Calculated properties

compound & symmetry & case & experiment & theory & remark & result \\
\hline
MgCa$_3$LiB$_3$N$_6$ & R$\bar{3}$m & - & - & LDA & - & electron effective mass m* 0.40 m₀ \\
GaZnPS & R3m & neutral gallium vacancy, 28 atoms per supercell & - & r²SCAN & - & average outward movement of the atoms coordinating the defect site 0.014 Å; maximum change in position of a host atom 0.182 Å \\
Zr3Ta3Al2C4 & P-3m1 & neutral Ta vacancy (6-fold site), 36-atom cell & - & r²SCAN & - & electronic density of states near the Fermi level (within about 0.4 eV) 0.354 states/eV per atom \\
VTaC$_2$ (110) & P4/mmm & d$_{slab}$ = 4.3 Å & - & WC & - & electron work function 3.65 eV \\
ordered FeSe$_{0.125}$S$_{0.125}$Te$_{0.75}$ & Amm2, orthorhombic & - & - & PET-OMat-S (machine-learned potential) & - & incompressibility 28 GPa \\
ScBSe$_3$ & I$\bar{4}$m2 & - & - & PET-MAD-S 1.6 (machine-learned potential) & - & incompressibility 79 GPa \\
Mg3 S1 Se1 Te1 & Imm2 & (100) facet, 4.3 Å thick & - & r²SCAN & doubtful: the cells may differ in a second way, such as a distortion that only some of them made, so their differences needn't come from the stated change & CBM depth below vacuum 2.72 eV \\
C49 HfSi$_2$ (001) & Cmcm & d$_{slab}$ = 3.7 Å & - & GGA-PBE & - & surface energy σ 1.59 J/m^2 \\
Mo$_2$WS$_4$Se$_2$ & Cm & 2D slab, 1-layer slab & - & LDA & - & hole effective mass (harmonic mean over directions) 0.553 m₀ \\
HfSn3Te4S4 & - & sheet & - & optB88-vdW & - & theoretical band gap 0.00 eV \\
Al2AsP & P-4m2 & - & - & GW (G0W0 from PBE) & - & theoretical band gap 1.83 eV \\
ScIn3Al2N6 & P3m1 & neutral N vacancy (site 6 of 6), 36-atom cell & - & GGA-PBEsol & - & average outward movement of the atoms coordinating the defect site -0.094 Å; maximum change in position of a host atom 0.158 Å \\
TiHf$_3$C$_4$ & Cmmm & substitutional manganese on the titanium site, substituted fraction x = 1/4 & - & PET-OMat-S (machine-learned potential) & - & substitution energy E$_{sub}$ 3.10 eV \\
Heusler InAg$_2$Li & - & substitutional manganese on the lithium site, substituted fraction x = 1/8 & - & GGA-PBEsol & - & electronic density of states near the Fermi level (within about 0.4 eV) 0.321 states/eV per atom; spin polarisation of the electronic states near the Fermi level -8.65 %; total magnetic moment per cell 4.234 Bohr magnetons; maximum atom-resolved spin moment 3.962 Bohr magnetons \\
Cd$_2$SeTe (11$\bar{2}$0) & P3m1 & d$_{slab}$ = 6.7 Å & - & LDA & - & ionization potential (IP) 5.81 eV \\
hcp Ag (0001) & - & d$_{slab}$ = 7.1 Å & Ag (Fm-3m): work function = 4.3 eV (approximate) & LDA & doubtful: the k-mesh, or the interpolation on it, may be too coarse & electron work function 4.93 eV \\